Computed values

Crystal & Space group & System & Functional & Remark & Result \\
\hline
SnCuY$_{3}$S$_{7}$ & No. 173 & selenium atom occupying a sulfur lattice site (site 1 of 3), 1 out of 14 & PBE0 & - & calculated largest energy gap near the Fermi level 3.339 eV; calculated HOMO-LUMO energy gap ΔE$_{HL}$ 3.339 eV \\
AuPdLaGe$_{2}$ & No. 129 & (100) slab, film thickness 4.4 Å & r2SCAN & - & vacuum work function 4.14 eV \\
TlO$_{4}$Br & No. 62 & (001) slab, film thickness 3.8 Å & LDA & - & E$_{vac}$ − E$_{VBM}$ 7.46 eV \\
Co$_{3}$RuLa$_{2}$ & No. 194 & (10$\bar{1}$0) slab, film thickness 13.3 Å & PBEsol & - & vacuum work function 2.41 eV \\
GaCoZr$_{4}$ & No. 124 & (101) slab, film thickness 6.2 Å & r2SCAN & - & average nearest-neighbor distance 2.604 Å; geometric slab thickness excluding atomic radii 4.761 Å; smallest interatomic separation 2.447 Å \\
NiEu$_{2}$BaO$_{5}$ & No. 71 & (100) slab, film thickness 3.8 Å & r2SCAN & doubtful: the cell isn't fully relaxed & vacuum work function 3.39 eV \\
clinopyroxene ScNaGe2O6(001) slab & - & slab thickness = 10.7 Å & r2SCAN+D3(BJ)-ATM & - & E$_{surf}$ 1.42 J/m2 \\
GaNiZr$_{4}$ & No. 124 & (101) slab, film thickness 8.2 Å & r2SCAN+rVV10 & - & E$_{surf}$ 1.97 J/m2 \\
Bi$_{2}$BaLi$_{4}$ & No. 12 & - & r2SCAN0 & - & calculated bandgap 1.71 eV \\
GaIn$_{3}$Cu$_{4}$O$_{8}$ & No. 10 & - & r2SCAN & - & calculated largest energy gap near the Fermi level 0.721 eV; calculated HOMO-LUMO energy gap ΔE$_{HL}$ 0.721 eV \\
Zn$_{2}$CdMgSe$_{4}$ & No. 8 & - & PBEsol & - & formation energy from the elements -0.77 eV/atom \\
HfZr2PtTe8 & P3m1 & Bi substituting for Te (site 3 of 8), 1 in 32 & vdW-DF-C09 & doubtful & density of states N(E) averaged over approximately E$_{F}$ ± 0.4 eV 0.300 states/eV per atom \\
FeYGe & No. 139 & zinc atom occupying a germanium lattice site, 1 out of 10 & PBEsol & - & unit cell dimension a 4.017 Å; c lattice constant 13.28 Å; average bond length at the dopant site (4 nearest neighbors) 2.485 Å; per-atom volume change ΔV/V$_{0}$ 0.219 % \\
PtS$_{2}$ & - & neutral sulfur-site vacancy in a sheet, 36-atom host supercell & vdW-DF-C09 & doubtful & EA 4.96 eV \\
Pb$_{4}$Si$_{4}$Ge$_{3}$C$_{5}$ & No. 44 & - & HSE06 & - & calculated bandgap 0.00 eV \\
AlGa$_{4}$Sb$_{5}$ & No. 82 & - & PET-OMAD-S (machine-learned potential) & - & bulk modulus 49 GPa \\